Simulation summary

- orthorhombic HfTi2SiO8 (space group Imm2, No. 44), Si_Ti× (site 1 of 2), 48-site supercell, all Δμ = 0 relative to the elemental phases: hybrid DFT (HSE06) (remark: doubtful: it includes the strain energy of another functional's geometry) formation energy 2.18 eV
- orthorhombic CsRbBr2F2 (space group Cmcm, No. 63): DFT-PBEsol volume 28.2 Å³ per atom
- rhombohedral Sc4Pd2CuIn (space group R-3m, No. 166): HSE12 electronic DOS in a window of about ±0.2 eV centered on the Fermi energy 0.467 states/eV per atom
- monoclinic SnPtS3Se (space group Cm, No. 8), free-standing 2D crystal, 1-layer: HSE06+D3(BJ) (remark: doubtful) ionisation energy 6.75 eV
- (100) tetragonal BaAu2SnSb surface (space group I-4m2, No. 119), 9.4 Å thick film: DFT (r2SCAN) surface energy per unit area 0.60 J/m^2
- Nb3Sb2Te5 (space group I-43m), Sn substituting for Sb, 1 in 8: DFT (r2SCAN) total spin moment m_s of the cell 1 Bohr magnetons, maximum local spin moment 0.177 Bohr magnetons
- (100) orthorhombic Sr2HfTe4 surface (space group Pbam, No. 55), 8.2 Å thick film: DFT (LDA) ionisation energy 4.78 eV
- triclinic Ga2Al2N3As (space group P1, No. 1), Si_As (next to 1 Al and 3 Ga), 1-in-4 replacement: DFT (r2SCAN) energy of substitution 0.94 eV
- (110) tetragonal Y3Au2Ga surface (space group P4/mmm, No. 123), 10.0 Å thick film: HISS (remark: doubtful: it includes the strain energy of another functional's geometry) surface energy per unit area 1.10 J/m^2
- (100) tetragonal WTi3C4 surface (space group I4/mmm, No. 139), 4.3 Å thick film: hybrid DFT (HSE06) E_vac − E_F 3.47 eV
- FeBiSbF8 (space group Cm): hybrid DFT (HSE06) computed energy band gap 3.48 eV
- triclinic Zn5Te2SSe2 (space group P1, No. 1): PET-MAD-S 1.6 (machine-learned potential) B_0 56 GPa
- (100) orthorhombic potassium hydrosulfide surface (space group Cmcm, No. 63), 4.6 Å thick film: hybrid DFT (HSE06) surface energy per unit area 0.14 J/m^2
- orthorhombic sodium trithiophosphate (space group Cmc2_1, No. 36), O_i×, 32-site supercell, all Δμ = 0 relative to the elemental phases: DFT-PBEsol formation energy -1.11 eV
- (110) fluorite-type PtSn2 surface (space group Fm-3m, No. 225), 9.1 Å thick film: HSE12s+SOC E_vac − E_F 4.51 eV
- monoclinic Ta5Mo3 (space group C2/m, No. 12): PET-MAD-S 1.6 (machine-learned potential) volume 17.2 Å³ per atom
- (010) monoclinic Ag2Cu3In surface (space group Cm, No. 8), 6.1 Å thick film: SevenNet-l3i5 (machine-learned potential) surface energy per unit area 0.85 J/m^2
- orthorhombic Ag3TeSe4 (space group Pmn2_1, No. 31): DFT-PBEsol electronic DOS in a window of about ±0.4 eV centered on the Fermi energy 0.504 states/eV per atom, Hill-averaged shear modulus G_H 4.40 GPa, Young's modulus (Voigt–Reuss–Hill average) 12.80 GPa, isotropic Poisson ratio (VRH) 0.456, polycrystalline P-wave velocity 3.029 km/s, transverse sound velocity v_t of the polycrystalline aggregate 0.863 km/s
- trigonal Zr2Ge (space group P31m, No. 157): optB88-vdW electronic DOS in a window of about ±0.4 eV centered on the Fermi energy 0.816 states/eV per atom
- monoclinic Mg3Zn5S5Se3 (space group Pm, No. 6), Cu_Zn (site 4 of 5), 1-in-10 replacement: DFT-PBEsol energy of substitution 1.56 eV
- (100) tetragonal Cs2TlCl5 surface (space group I4mm, No. 107), 19.3 Å thick film: HISS+SOC computed smallest valence-to-conduction band gap at the same k-point 4.051 eV
- tetragonal HfRh2Ga (space group P4/mmm, No. 123), N_i×, 32-site supercell: DFT (r2SCAN) electronic DOS in a window of about ±0.4 eV centered on the Fermi energy 0.381 states/eV per atom
- (100) tetragonal K3NiO2 surface (space group P4_2/mnm, No. 136), 12.0 Å thick film: DFT-PBEsol surface energy per unit area 0.52 J/m^2
- monoclinic NbSi3C4 (space group Pm, No. 6), Ge_C (site 1 of 8), 1-in-16 replacement: DFT (r2SCAN) energy of substitution 3.61 eV